Computed values

formula & symmetry & case & functional & remark & result & experiment \\
\hline
amorphous In-Ga-Zn-O (In:Ga:Zn = 3:1:2) & - & In atom (bonded to 5 O at 2.05 to 2.33 Å), pristine, quenched model 5 & r2SCAN with semicore states & such values missed their lab check, which had only other elements; a learned potential made the glass & ¹¹⁵In quadrupolar coupling constant C_Q 305 MHz & - \\
ZnInGaO4 (indium gallium zinc oxide) & R3m, No. 160 & Na_Zn & HSE06 hybrid DFT & a lower state may be missing; the carriers may be the host's own; a charge may not be stable; a further charge may be stable; not checked against measurements & most positive stable charge state 1 e & - \\
gas-phase reaction SiH2Et2 → SiH2Et + Et & - & - & ωB97M(2)//PBE0-D3(BJ) & - & bond dissociation energy at 298 K (as an enthalpy) 365.0 kJ/mol & - \\
Nb2AlC MAX phase & - & - & DFT (PBEsol) & - & lattice parameter a 3.0921 Å; c-axis lattice parameter 13.845 Å & a = 3.107, c = 13.888 Å (polycrystal, aluminium-poor samples) \\
bare amorphous HfO2 & - & etch step PF3(g) → F (on 1 Hf) + PF2 (on 1 O) (PF3 breaking its P-F bond), 1.19 nm² cell & HSE06-D3(BJ)//r2SCAN+rVV10 & not checked against measurements; a lower path may exist; one patch of a glass that a learned potential made & activation energy from the adsorbed state 0.17 eV; energy of the transition state relative to the isolated reactants -0.64 eV; Ea,rev 1.47 eV & - \\
wurtzite Al0.75Sc0.25N with 12.5% In on the cation sublattice & - & stress-free, Al30Sc12In6N48 SQS supercell, one configuration, monodomain & r2SCAN meta-GGA & the same calculation in r2SCAN+rVV10 missed its lab check & piezoelectric strain coefficient d33 12.9 pm/V; piezoelectric strain coefficient d31 -5.0 pm/V; piezoelectric strain coefficient d15 -3.1 pm/V; effective d33,f of a film clamped by its substrate, along c 7.90 pm/V & - \\
V_O+2H near the interface of a-SiO2 on a-InGaZnO4 (model 2) & - & depth in a-InGaZnO4 = 3.2 Å, relative to interface 1 & r2SCAN meta-GGA & one site in one model; a nearby site is lower; a lower state of another sort isn't counted; a lower structure may be missing; the passivant doesn't stay bonded at the defect; binding against interstitial H probably comes from the glass's unlike sites, not an attraction; the defect moves or rebonds away from this site; an unsure charge correction; its depth differs with its charge; not checked against measurements & binding energy (positive if bound) relative to 2 separate atoms of interstitial H 5.0 Å into the amorphous InGaZnO4, Fermi level at mid-gap of amorphous InGaZnO4 1.32 eV & - \\
gas-phase dissociative ionization e⁻ + AlHMe2 → AlHMe⁺ + CH3 + 2 e⁻ & - & - & B2GP-PLYP-D3(BJ)//ωB97X-D3(BJ) & not checked against measurements & thermochemical threshold at 0 K 10.00 eV & - \\